Simulation summary

(001) monoclinic Hf-Co-Ni compound Hf$_2$CoNi$_6$ surface (C2/m, #12), 5.9 Å thick layer
functional: optPBE-vdW
calculated band gap: 0.00 eV